Simulation summary

With PBEsol ΔSCF on r2SCAN+rVV10 geometries, we obtain for a surface O atom (bonded to H and 2 Hf; 0.1 Å above the adsorbate-free surface's top heavy atom) beside reacted acetylacetone (enol) (split into C5H7O2 (on Hf) and H (on O)) on clean m-HfO2(-111) (at a coverage of 0.76/nm²) (remark: its lab check passed, but had no case like this; other products may be lower) a binding energy E_b of the oxygen 1s level with respect to the vacuum level of the surface without adsorbates (calibrated to one measured line) of 537.03 eV and an O 1s binding energy shift relative to the substrate peak of 1.38 eV.
Calculations on a surface O atom (bonded to Si, and to C of the adsorbate; 2.1 Å below the adsorbate-free surface's top heavy atom) beside reacted butanal (inserted into a surface Si-O bond) on amorphous SiO2 bearing 4.1 fluorine atoms per square nanometer (at a coverage of 0.69/nm²) with r2SCAN ΔSCF on r2SCAN+rVV10 geometries (remark: its lab check passed, but had no case like this; one small patch, and a learned potential made the glass; the surface is metastable, as it has a lower form; other products may be lower) yield a binding energy E_b of the oxygen 1s level with respect to the vacuum level of the surface without adsorbates (calibrated to one measured line) of 538.39 eV, an O 1s binding energy shift relative to the substrate peak of -0.41 eV, an initial-state component of the O 1s binding energy shift with respect to the substrate line of -0.19 eV and a final-state term of ΔE_B(O 1s) relative to the substrate peak of -0.22 eV.
Calculations on an O atom (in C13H17HfO; bonded to C and Hf; accepting an H bond from O) of the adsorbed product of the step O-H* + Hf(MeCp)2Me(OMe) → O-Hf(MeCp)2(OMe)* + CH4 on surface-hydroxylated (0001) α-Al2O3 (areal density of bridging OH = 15.3 nm⁻²) (at a coverage of 0.73/nm²) with r2SCAN ΔSCF on r2SCAN+rVV10 geometries (remark: its lab check passed, but had no case like this; the product may have lower forms) yield a binding energy E_b of the oxygen 1s level with respect to the vacuum level of the surface without adsorbates (calibrated to one measured line) of 535.32 eV, an O 1s binding energy shift relative to the substrate peak of 1.08 eV, an initial-state component of the O 1s binding energy shift with respect to the substrate line of 1.11 eV and a final-state term of ΔE_B(O 1s) relative to the substrate peak of -0.03 eV.